First-principles data

Task: estimate the r2SCAN+rVV10 result for TlSr$_{3}$N in P6$_{3}$/mmc.
Answer: crystallographic density D$_{x}$ 5.26 g/cc and cohesion energy 3.23 eV/atom

Task: estimate the DFT-r2SCAN result for ScLiSe$_{2}$ in I4$_{1}$/amd.
Answer: crystallographic density D$_{x}$ 4.25 g/cc, energy relative to the most stable decomposition products 34 meV/atom and cohesion energy 4.46 eV/atom

Task: estimate the DFT-r2SCAN result for GeB$_{5}$O$_{7}$F$_{3}$ in Cmc2$_{1}$.
Answer: crystallographic density D$_{x}$ 2.97 g/cc and cohesion energy 6.09 eV/atom

Q: What does DFT-r2SCAN give for Al$_{2}$Li$_{4}$Si in R$\bar{3}$m?
A: The crystallographic density D$_{x}$ is 1.72 g/cc, the cohesion energy is 2.79 eV/atom and the N(E$_{F}$) is 0.214 per eV per atom.

Q: What does r2SCAN+rVV10 give for GeS$_{2}$ in Pmc2$_{1}$?
A: The crystallographic density D$_{x}$ is 3.29 g/cc, the energy relative to the most stable decomposition products is 35 meV/atom and the cohesion energy is 3.77 eV/atom.
When GeS2 (orthorhombic, Fdd2) is measured, the density is 3.01 g/cm³. When GeS2 (phase not stated) is measured, the cohesive energy is 3.63 eV per atom (heats of formation).

Q: What does r2SCAN+D4 give for ordered WSe$_{1.5}$S$_{0.5}$ in P$\bar{6}$m2?
A: The crystallographic density D$_{x}$ is 8.38 g/cc and the energy relative to the most stable decomposition products is 20 meV/atom.

Q: What does r2SCAN+rVV10 give for PdBr$_{2}$F in C2?
A: The crystallographic density D$_{x}$ is 4.96 g/cc, the energy relative to the most stable decomposition products is 65 meV/atom and the cohesion energy is 2.74 eV/atom.

Task: estimate the DFT-r2SCAN result for Au$_{3}$Li in I4/mmm.
Answer: crystallographic density D$_{x}$ 15.11 g/cc, energy relative to the most stable decomposition products 6 meV/atom, cohesion energy 3.32 eV/atom and N(E$_{F}$) 0.21 per eV per atom

Q: What does r2SCAN+rVV10 give for LaZrN2 in P63/mmc?
A: The crystallographic density D$_{x}$ is 7.42 g/cc, the energy relative to the most stable decomposition products is 13 meV/atom, the cohesion energy is 6.78 eV/atom and the N(E$_{F}$) is 0.34 per eV per atom.

Task: estimate the r2SCAN+rVV10 result for PdBaAs$_{2}$ in Cmcm.
Answer: crystallographic density D$_{x}$ 6.24 g/cc, energy relative to the most stable decomposition products -22 meV/atom and cohesion energy 4.14 eV/atom

Q: What does DFT-r2SCAN give for AuSrSi in P$\bar{6}$m2?
A: The crystallographic density D$_{x}$ is 7.06 g/cc, the cohesion energy is 4.00 eV/atom and the N(E$_{F}$) is 0.501 per eV per atom.

Task: estimate the r2SCAN+rVV10 result for Sc$_{2}$Ba$_{3}$H$_{2}$O$_{5}$ in I4/mmm.
Answer: crystallographic density D$_{x}$ 5.04 g/cc, energy relative to the most stable decomposition products -12 meV/atom and cohesion energy 5.69 eV/atom